Computed values

compound & symmetry & functional & formation energy [eV/atom] \\
\hline
delafossite AgFeO₂ & R-3m & r2SCAN+U & -1.2 \\
LaScTe₆ & Pmmn & r2SCAN+rVV10 & -1.0 \\
Hf₄CN₃ & Pm-3m & r2SCAN & -1.8 \\
PtSi₂ & Fm-3m & r2SCAN & -0.4 \\
Cu(BF₄)F & P2₁/c & r2SCAN & -2.5 \\
TlBa2Cd2V3O12 & I41/acd & r2SCAN & -2.5 \\
CoBe6B2 & P-62m & r2SCAN & 0.2 \\
Ge₂W₂Mo₃N₄Te₆S₂ & P3 & HSE06 & -0.4 \\